Calculated properties

trigonal PdAuSb₂ (P3̄m1, No. 164) (P = 2 GPa) was studied in LDA, where its volume per atom equals 20.8 Å3/atom. orthorhombic Nb₃Ru₅Ni₄ (Pmmm, No. 47) (-3% (100) biaxial strain) was studied in r2SCAN+rVV10+SOC, where its average DOS within approximately ±0.4 eV of the Fermi level equals 0.763 states/eV per atom, its strain energy equals 31.98 meV per atom and its mean in-plane stress (negative in compression) equals -13.47 GPa. Within LDA, L12 ScIr₃ is found to have a volume per atom of 14.5 Å3/atom. orthorhombic ordered Mg₀.₂₅Zn₀.₇₅O (Pmc2₁, No. 26) was studied in PBEsol, where its hole effective mass (harmonic mean over directions) equals 0.736 m_e.